Calculated properties

Crystal & Space group & Case & Functional & Remark & Result \\
\hline
TaNbWVS8 & Pmm2 & - & SOGGA & doubtful & spin polarization near the Fermi level -5.98 % \\
LaRhSn2 & R-3m & Ag substituting for Rh, 1 in 8 & r2SCAN meta-GGA & - & substitution energy E$_{sub}$ 0.98 eV \\
Bi3GaO6 & P21/c & (001) surface, 16.2 Å film & HSE06 hybrid DFT & - & computed lowest direct bandgap 3.069 eV \\
CrZnSF$_5$ & P1 & gallium replacing zinc (Ga$_{Zn}$) (4-fold site), 1 in 4 & r2SCAN+rVV10 & doubtful: the cell isn't fully relaxed & substitution energy E$_{sub}$ -0.96 eV \\
Bi2Si2O7 & C2/m & (110) surface, 11.1 Å film & SG4 & - & ionization potential 6.11 eV \\
TiCoSi & P4/nmm & neutral Co vacancy, 24-atom cell, from the pure elements & r2SCAN meta-GGA & - & energy of formation 2.08 eV \\
Hf$_8$C$_3$N$_3$S$_2$ & P-3m1 & - & r2SCAN+D3(BJ)-ATM & - & DOS near E$_F$ (about ±0.4 eV) 0.273 states/eV per atom \\
ZrTiMoPd & F-43m & neutral molybdenum vacancy (V$_{Mo}$), 32-atom cell & TM & - & DOS near E$_F$ (about ±0.4 eV) 0.713 states/eV per atom \\
Li3As & P63/mmc & (0001) surface, 11.7 Å film & DFT (PBEsol) & - & electron affinity (EA) 1.97 eV \\
TiCuAl$_6$ & Cmmm & neutral carbon interstitial (C$_{i}$), 32-atom cell & PBEsol+DMFT & - & maximum long-time d-shell magnetic moment in the paramagnetic phase 0.192 Bohr magnetons; largest equal-time local magnetic moment of any d shell 1.682 Bohr magnetons \\
HfZrN$_2$ & P-6m2 & tantalum replacing zirconium (Ta$_{Zr}$), 1 in 9 & HSE06 hybrid DFT & - & DOS near E$_F$ (about ±0.4 eV) 0.201 states/eV per atom \\
Gd2BiO2 & Fmmm & - & PET-OMat-S (machine-learned potential) & - & volume 21.4 Å³ per atom \\
Ca$_2$Pd$_6$Ga & C2/m & (001) facet, 17.6 Å film & r2SCAN+D3(BJ)-ATM & - & electron work function 4.76 eV \\
NbPd6Zn & P4/mmm & neutral Zn vacancy, 32-atom cell & r2SCAN+SOC & - & DOS near E$_F$ (about ±0.4 eV) 0.616 states/eV per atom \\
ScInAl & P-6m2 & neutral aluminum vacancy (V$_{Al}$), 36-atom cell, from the pure elements & DFT (PBEsol) & doubtful & energy of formation 0.54 eV \\
Pb$_2$CdS$_3$ & Cmcm & (001) facet, 11.7 Å film & r2SCAN+SOC & - & computed lowest direct bandgap 1.522 eV \\